Calculated properties

* polar orthorhombic (Pca21) HfO2 with Lu on 3.12% of the cation sites and Nb on 3.12% of the cation sites, stress-free, one quasi-random Hf30LuNbO64 cell, uniform polarization reversal through the tetragonal structure: HSE06 on r2SCAN+rVV10 geometries calculated band gap (at the transition state) 4.91 eV
* 2H-MoSe2 (P63/mmc) with V on 2% of the Mo sites (3.2×10²⁰ cm⁻³), bulk layered crystal, periodic array of neutral dopants, at the undoped r2SCAN+rVV10 lattice, no spin-orbit coupling: LAK on r2SCAN+rVV10 geometries (remark: not checked against measurements) Fermi level below the valence band edge 0.155 eV, Fermi level below the conduction band edge 1.187 eV
* bare amorphous InGaZnO4, F atom (bonded to C; one of 2 alike) of intact adsorbed CF2, coverage 0.86 per nm²: r2SCAN ΔSCF on r2SCAN+rVV10 geometries (remark: not checked against measurements; one small patch, and a learned potential made the glass; at best metastable, as a reacted form is lower; a bond of the surface opens) core-level F 1s binding-energy shift (relative to F bonded to C in gaseous CF2) -4.18 eV, initial-state part of the F 1s shift (relative to F bonded to C in gaseous CF2) -2.12 eV, final-state (screening) part of the F 1s shift (relative to F bonded to C in gaseous CF2) -2.06 eV
* formation of MoO2F and HF from MoO2F2 and a free H atom via gas-phase abstraction: r2SCAN-D4//ωB97X-D3(BJ) (remark: the same calculation in ωB97M-V missed its lab check on transition metals' reaction enthalpies) reaction enthalpy at 298 K 10.8 kJ/mol